Simulation summary

Within r²SCAN, a Sb_2O≡Ga• centre near the interface of Al₂O₃ on Ga-terminated GaSb(001) (0.2 Å into the GaSb from interface 1, the upper cation-terminated (001) face of GaSb against Al2O3, total charge 0, reaction: Ga• + H2O → Ga-OH + H) (remark: one path at one site in one model; the released atom ends up bonded, not free; the products have a lower arrangement; not checked against measurements) is found to have an energy of the final state relative to the neutral dangling bond alone and H2O in the gas of -0.36 eV.
Within r²SCAN, a threefold-coordinated Si atom (O_3≡Si•) near the interface of SiO₂ on Si(001) (model 3) (3.6 Å into the amorphous SiO2 from interface 2, total charge 0, reaction: Si• + H2O → Si-OH + H) (remark: one path at one site in one model; the bonds that change differ from those named; the products have a lower arrangement; not checked against measurements) is found to have an energy of the final state relative to the neutral dangling bond alone and H2O in the gas of -0.71 eV.